Calculated properties

Within HSE06, Cd2ZnSSe2 (space group P3m1) is found to have a calculated minimum direct band gap of 1.730 eV. A (101̄0) slab of Mg₄Rh₂Ag₃ (space group P3̄m1) (11.5-Å-thick slab) was studied in LDA, where its electron work function equals 3.96 eV. Within BEEF-vdW, a Nb_Ti center in CaTiSb₂ (space group R3̄m) (sublattice concentration 1/7) (remark: doubtful: it includes the strain energy of another functional's geometry) is found to have an energy of substitution of 1.02 eV. Zr2Ti2Al3 (space group Cmmm) was studied in MS2, where its density of states within about 0.4 eV of the Fermi energy equals 0.654 states/eV per atom.